First-principles data

Ti3VCN3 (R3m) was studied in PBEsol, where its single-crystal elastic constant C33 equals 552.4 GPa, its single-crystal elastic constant C44 equals 228.3 GPa, its isotropic Poisson ratio (VRH) equals 0.219, its longitudinal sound speed in the polycrystalline material equals 10.18 km/s, its transverse wave speed c_T in a polycrystalline solid equals 6.106 km/s and its θ_D^el equals 960.4 K.

V4NbB4 (I4/m) was studied in PBEsol, where its single-crystal elastic constant C33 equals 519.0 GPa, its single-crystal elastic constant C44 equals 67.23 GPa, its isotropic Poisson ratio (VRH) equals 0.276, its longitudinal sound speed in the polycrystalline material equals 7.949 km/s, its transverse wave speed c_T in a polycrystalline solid equals 4.419 km/s and its θ_D^el equals 660.6 K.

Within PBEsol, Nb4CN3 (P-3m1) is found to have a single-crystal elastic constant C33 of 671.4 GPa, a single-crystal elastic constant C44 of 180.7 GPa, an isotropic Poisson ratio (VRH) of 0.250, a longitudinal sound speed in the polycrystalline material of 8.460 km/s, a transverse wave speed c_T in a polycrystalline solid of 4.883 km/s and a θ_D^el of 735.8 K.

LaNiBi (P63/mmc) was studied in HSE06, where its single-crystal elastic constant C33 equals 96.42 GPa, its single-crystal elastic constant C44 equals 40.76 GPa, its isotropic Poisson ratio (VRH) equals 0.337, its longitudinal sound speed in the polycrystalline material equals 3.585 km/s, its transverse wave speed c_T in a polycrystalline solid equals 1.779 km/s and its θ_D^el equals 204.0 K.

Within HSE06, Sc4AgAl3 (I4/mmm) is found to have a single-crystal elastic constant C33 of 91.62 GPa, a single-crystal elastic constant C44 of 83.44 GPa, an isotropic Poisson ratio (VRH) of 0.299, a longitudinal sound speed in the polycrystalline material of 5.858 km/s, a transverse wave speed c_T in a polycrystalline solid of 3.139 km/s and a θ_D^el of 386.6 K.

ZnSc3Ru2 (P4/mmm) was studied in PBEsol, where its single-crystal elastic constant C33 equals 151.2 GPa, its single-crystal elastic constant C44 equals 50.09 GPa, its intraband plasma frequency ω_p (isotropic average) equals 5.612 eV, its free-carrier plasma energy in the ab plane equals 5.630 eV, its ħω_p,c equals 5.578 eV and its orientation-averaged ρλ product equals 8.847 10⁻¹⁶ Ω m².

Ti2IrB2 (P4/mbm) was studied in PBEsol, where its single-crystal elastic constant C33 equals 402.2 GPa, its single-crystal elastic constant C44 equals 199.3 GPa, its isotropic Poisson ratio (VRH) equals 0.204, its longitudinal sound speed in the polycrystalline material equals 7.442 km/s, its transverse wave speed c_T in a polycrystalline solid equals 4.536 km/s and its θ_D^el equals 673.0 K.

Within HSE06, SrMoIr (P4/nmm) is found to have a single-crystal elastic constant C33 of 63.31 GPa, a single-crystal elastic constant C44 of 29.00 GPa, an isotropic Poisson ratio (VRH) of 0.318, a longitudinal sound speed in the polycrystalline material of 3.672 km/s, a transverse wave speed c_T in a polycrystalline solid of 1.899 km/s and a θ_D^el of 219.1 K.

Within PBEsol, RbKBaSnI6 (R3) is found to have a single-crystal elastic constant C33 of 13.93 GPa, a single-crystal elastic constant C44 of 5.22 GPa, a highest Gamma-point phonon wavenumber of the calculated cell of 107.2 cm⁻¹, a mixing energy relative to K2BaSnI6 and Rb2BaSnI6 in the R3 structure of 1.344 meV atom⁻¹, an isotropic Poisson ratio (VRH) of 0.381 and a longitudinal sound speed in the polycrystalline material of 2.202 km/s.

Within HSE06, Lu3S2 (R-3m) is found to have a single-crystal elastic constant C33 of 135.3 GPa, a single-crystal elastic constant C44 of 63.62 GPa, an isotropic Poisson ratio (VRH) of 0.223, a longitudinal sound speed in the polycrystalline material of 4.163 km/s, a transverse wave speed c_T in a polycrystalline solid of 2.486 km/s and a θ_D^el of 290.8 K.

Within PBEsol, CaZn2O3 (P31m) is found to have a single-crystal elastic constant C33 of 141.9 GPa, a single-crystal elastic constant C44 of 27.64 GPa, an isotropic Poisson ratio (VRH) of 0.388, a longitudinal sound speed in the polycrystalline material of 5.775 km/s, a transverse wave speed c_T in a polycrystalline solid of 2.472 km/s and a θ_D^el of 350.4 K.

Within HSE06, MgPd2Ag3 (P6/mmm) is found to have a single-crystal elastic constant C33 of 182.0 GPa, a single-crystal elastic constant C44 of 34.58 GPa, an isotropic Poisson ratio (VRH) of 0.338, a longitudinal sound speed in the polycrystalline material of 4.060 km/s, a transverse wave speed c_T in a polycrystalline solid of 2.007 km/s and a θ_D^el of 251.7 K.